Simulation summary

[DD-PBE0] one N atom replacing one O atom in a-InGaZnO4, on a threefold-coordinated O site with Ga (1.89, 1.89 Å) and In (2.20 Å) neighbors in the pristine host (remark: a learned potential made the glass; not checked against measurements, and a related check on crystals missed; one site in one model): transition level below conduction band (+1/-1) = 1.07 eV, transition level above valence band (+1/-1) = 2.28 eV